Simulation summary

Cl atom transfer from adsorbed SiClCH3 to the Si-terminated Mo5Si3(110) surface, leaving SiCH3* by r2SCAN+rVV10//rev-vdW-DF2 (remark: not checked against measurements) => surface reaction energy ΔE, each adsorbate in its own cell -0.44 eV
substitutional As on the Al site near the interface of Al$_2$O$_3$ on cation-terminated In$_{0.5}$Ga$_{0.5}$As(001), 1.5 Å into the amorphous Al2O3 from interface 1, the upper cation-terminated (001) face of In0.5Ga0.5As against Al2O3, at a site bonded to 4 O by HISS (remark: one site in one model; includes a wider rearrangement of the stack; not converged with the cell's size; the same calculation in HSE06 missed its lab check) => effective U for charge state -1 -0.01 eV
Mg on Ga's site with added H near the interface of Si3N4 on the polar faces of Al0.25Ga0.75N, 3.1 Å inside Al$_{0.25}$Ga$_{0.75}$N from interface 1, where its (0001) metal face meets Si$_3$N$_4$ by HSE06 (remark: one site in one model; its depth differs with its charge) => total spin moment in charge state 0 0.00 Bohr magnetons
WC (space group P-6m2), Ca migration by the vacancy mechanism, on W's site, paired with a vacancy of W by r2SCAN (remark: this method missed its lab check; may not be converged with the cell's size) => diffusion activation energy at constant vacancy concentration 2.87 eV
interstitial H near the interface of pseudomorphic Si on Si0.75Ge0.25(001), 4.1 Å into the Si from interface 1, bonded to 2 Si at charge +1, bonded to 1 Si at charge -1 by HSE06 (remark: one site in one model) => total spin moment in charge state +1 0.00 Bohr magnetons, shortest bond distance from the H atom, to a neighbouring Si, charge state +1 1.592 angstrom, IAO charge on the hydrogen atom (q = +1) -0.14 e
bixbyite In$_2$O$_3$ (space group Ia$\bar{3}$, No. 206), point defect $\mathrm{Pb_{In}}$, In position of site symmetry C2, defect charge +1 by PBEsol => minimum principal value of the onsite force-constant tensor Φ$_{ii}$ of the lead atom 16.5 eV/Å², intermediate principal value of the onsite force-constant tensor Φ$_{ii}$ of the lead atom 20.5 eV/Å², on-site force constant of Pb along the stiffest direction 23.7 eV/Å²
layered hexagonal (held flat) AlN with Si on 6.25% of the cation sites and compensating vacancies on 2.08% of the cation sites, clamped to the wurtzite phase's (0001) plane at +3% biaxial strain, one quasi-random Al44Si3N48 cell by PBEsol (remark: not checked against measurements) => a 3.197 angstrom, lattice parameter c 4.261 angstrom
rutile GeO2 (space group P42/mnm), W on Ge's site, net spin 1 μB at charge +1 and 2 μB at charge 0 by DD-r2SCAN (remark: such values missed their lab check) => vertical emission energy for radiative electron capture at charge state +1 0.28 eV, vertical photoionisation energy for electron release from charge state 0 2.08 eV, E$_{em}$ for hole capture at q = 0 (vertical, if radiative) 2.92 eV, vertical absorption energy for exciting a valence band electron to the defect at charge +1 4.72 eV
c-Si, ($\mathrm{Se_{Si}}$–$\mathrm{O_{i}}$) defect complex, charge +1, spin 1/2, about Cs symmetry, nucleus: Se with 4 Si at 2.43 to 2.59 Å, part of the defect, 2.59 Å from the atom with the most spin by HSE06 (remark: probably depends on the cell's size; the isotropic part lacks core polarization; in a test radical the isotropic part was over 25% off the all-electron value) => Fermi contact hyperfine parameter a of ⁷⁷Se 1546 MHz, anisotropic ⁷⁷Se hyperfine coupling constant b (A∥ = a + 2b) -10.3 MHz
antipolar orthorhombic ZrO$_2$ (space group Pbca) with an anion-site C fraction of 1.56% and a compensating O-site vacancy fraction of 1.56%, Zr$_{32}$CO$_{62}$ supercell, zero stress by r2SCAN+rVV10 (remark: not checked against measurements) => energy relative to the polar orthorhombic Pca2_1 phase -9.2 meV per formula unit
monoclinic HfO2 (space group P21/c), Ba on Hf's site next to a vacancy of O, charge +1, spin 1/2, on the O site with 3 Hf at a mean 2.08 Å, about C1 symmetry, nucleus: Ba with 8 O at 2.40 to 3.35 Å, part of the defect, 2.42 Å from the atom with the most spin by r2SCAN on HSE06 geometries (remark: this charge is never the stable one) => Ba-137 NQCC -157 MHz, atomic spin population (Voronoi partitioning) 0.033 electrons
a-Ga-Zn-O (cation ratio Ga:Zn = 2:1), Ga atom (with a share of the trapped electrons; neighbours O at 1.92, 2.02 and 2.03 Å; nearest metal Zn at 2.49 Å; 3.87 Å from the defect) at an O vacancy holding one H (charge -1; as H on metal; the missing O was bonded to 2 Ga and 1 Zn; nearest metals Ga at 1.7 Å, Zn at 2.0 Å, Ga at 2.5 Å, Zn at 3.0 Å and Ga at 3.1 Å) by HSE06 ΔSCF on r2SCAN geometries (remark: not checked against measurements; a learned potential made the glass; metals trap two of the electrons; without the cell's charged background, about 0.2 eV higher per unit of positive charge) => XPS chemical shift ΔE$_b$ of the Ga 2p level relative to its mean in the defect-free film -0.72 eV